DFT-PBEsol predicts that Mg6GaO8 (space group Fm-3m, no. 225) has an average DOS within approximately ±0.4 eV of the Fermi level of 0.556 states/eV per atom.

DFT-r2SCAN gives In substituting for Ga in L12 Fe3Ga (space group Pm-3m) (1 in 8) an average DOS within approximately ±0.4 eV of the Fermi level of 0.474 states/eV per atom, a spin polarisation in the vicinity of the Fermi level of -44.28 %, a net μ_spin per cell of 58.68 μB and a largest atomic spin magnetic moment of 2.630 μB.

r2SCAN+rVV10 predicts that AuNi5Te8 (space group I-4m2, no. 119) has an average DOS within approximately ±0.4 eV of the Fermi level of 0.589 states/eV per atom.

DFT-PBEsol predicts that a neutral La vacancy in LaRh2P2 (space group P3221) (30-atom cell) has an average DOS within approximately ±0.4 eV of the Fermi level of 0.493 states/eV per atom.

HISS gives a neutral Pd monovacancy (V_Pd) (site 1 of 2) in Ti2WPd3Ge3 (space group Amm2, no. 38) (periodic cell with 36 atoms) an average DOS within approximately ±0.4 eV of the Fermi level of 0.437 states/eV per atom.

rev-vdW-DF2 predicts that Pb substituting for Bi in Pd3AuBi2Sb6 (space group R-3) (1 in 8) has an average DOS within approximately ±0.4 eV of the Fermi level of 0.432 states/eV per atom.

DFT-PBEsol predicts that a La-on-Gd substitution (La_Gd) (18-fold site) in Gd2Ni12As7 (space group P-6, no. 174) (1 of 4 replaced) has an average DOS within approximately ±0.4 eV of the Fermi level of 0.619 states/eV per atom, a spin polarisation in the vicinity of the Fermi level of -5.91 %, a net μ_spin per cell of 21.16 μB and a largest atomic spin magnetic moment of 6.981 μB.

r2SCAN+SOC gives a neutral Si monovacancy (V_Si) in La2CoSi (space group R3m, no. 160) (periodic cell with 28 atoms) an average DOS within approximately ±0.4 eV of the Fermi level of 1.071 states/eV per atom.

OFR2 predicts that a Sn-on-In substitution (Sn_In) in Ca2Zn2In (space group P4/mbm, no. 127) (1 of 6 replaced) has an average DOS within approximately ±0.4 eV of the Fermi level of 0.580 states/eV per atom.

DFT-r2SCAN predicts that Hf4ZnN2 (space group P2_1/m, no. 11) has an average DOS within approximately ±0.4 eV of the Fermi level of 0.294 states/eV per atom.

DFT-r2SCAN predicts that a Ta-on-Sc substitution (Ta_Sc) (14-fold site) in Sc3CoCu2 (space group P4/mmm, no. 123) (1 of 12 replaced) has an average DOS within approximately ±0.4 eV of the Fermi level of 0.616 states/eV per atom, a spin polarisation in the vicinity of the Fermi level of 8.77 %, a net μ_spin per cell of 2.804 μB and a largest atomic spin magnetic moment of 1.227 μB.

DFT-HSE06 gives a neutral B monovacancy (V_B) in tungsten diboride (WB2) (space group R-3m, no. 166) (periodic cell with 36 atoms) an average DOS within approximately ±0.4 eV of the Fermi level of 0.177 states/eV per atom.

r2SCAN+SOC gives an Au-on-Ag substitution (Au_Ag) (site 1 of 2) in TiAg3Zn12 (space group P4/mmm, no. 123) (1 of 6 replaced) an average DOS within approximately ±0.4 eV of the Fermi level of 0.288 states/eV per atom.

DFT (LDA) predicts that a Ga-on-Ti substitution (Ga_Ti) in AlB2-type titanium diboride (1 of 8 replaced) has an average DOS within approximately ±0.4 eV of the Fermi level of 0.148 states/eV per atom.

DFT (LDA) predicts that Ni4Ga3Ge (space group R3, no. 146) has an average DOS within approximately ±0.4 eV of the Fermi level of 0.290 states/eV per atom.

TM gives BaAu4In6 (space group P-6m2, no. 187) (remark: doubtful) an average DOS within approximately ±0.4 eV of the Fermi level of 0.390 states/eV per atom.